Crystal; Space group; System; Functional; Result
Li2La2Ge3; Cmcm; interstitial H; r2SCAN; "binding energy of one added H atom -0.14 eV; volume that one added H atom takes up 4.8 Å³; change of the cell's net moment with one H atom added 0.00 μB"
Sc6V21C26; Fm-3m; H_i; r2SCAN; "binding energy of one added H atom 1.09 eV; volume that one added H atom takes up 0.5 Å³; change of the cell's net moment with one H atom added 0.00 μB"
Ir2InGa; P4/mmm; H_i; r2SCAN; "binding energy of one added H atom -0.73 eV; volume that one added H atom takes up 5.0 Å³; change of the cell's net moment with one H atom added 0.00 μB"
Ti5N2; C2/c; interstitial H; r2SCAN; "binding energy of one added H atom 0.76 eV; volume that one added H atom takes up 0.8 Å³; change of the cell's net moment with one H atom added 0.00 μB"
Sc5In7Sn8; P4/m; H_i; r2SCAN; "binding energy of one added H atom -0.68 eV; volume that one added H atom takes up 5.5 Å³; change of the cell's net moment with one H atom added 0.00 μB"
Zr2Ti19Al39; Pmm2; H_i; r2SCAN; "binding energy of one added H atom 0.97 eV; volume that one added H atom takes up 0.3 Å³; change of the cell's net moment with one H atom added 0.26 μB"
Ca5Pd2Ga; I4/mcm; interstitial H; r2SCAN; "binding energy of one added H atom 0.76 eV; volume that one added H atom takes up -4.7 Å³; change of the cell's net moment with one H atom added 0.00 μB"
Ni6RuZn; P-6m2; H_i; r2SCAN; "binding energy of one added H atom -0.06 eV; volume that one added H atom takes up 1.9 Å³; change of the cell's net moment with one H atom added -0.59 μB; net moment lost on adding one H atom 0.59 μB"